Calculated properties

We ran r2SCAN on an O vacancy with 2 H added, near the interface between amorphous SiO2 and the amorphous InGaZnO4 beneath it (model 2) (1.3 Å into the amorphous InGaZnO4 from interface 2) (remark: one site in one model; the passivant doesn't stay bonded at the defect; this method missed its lab check) and found that its equilibrium O-H bond length, charge state +4 is 0.997 Å, its harmonic O-H bond-stretching frequency, q = +4 is 3096 cm-1, its anharmonic O-H stretch wavenumber, charge state +4 is 2708 cm-1, its harmonic O-D stretch wavenumber at charge state +4 is 2254 cm-1 and its anharmonic O-D stretch wavenumber at charge state +4 is 2054 cm-1.

When an O dangling bond (back-bonded to two Al atoms) with added H near the amorphous Al2O3/monolayer WSe2 interface (1.5 Å into the amorphous Al2O3 from interface 1) is calculated with r2SCAN+rVV10 (remark: one site in one model; this method missed its lab check), the equilibrium O-H bond length, charge state 0 is 0.971 Å, the harmonic O-H bond-stretching frequency, q = 0 is 3609 cm-1, the anharmonic O-H stretch wavenumber, charge state 0 is 3374 cm-1, the harmonic O-D stretch wavenumber at charge state 0 is 2628 cm-1 and the anharmonic O-D stretch wavenumber at charge state 0 is 2503 cm-1.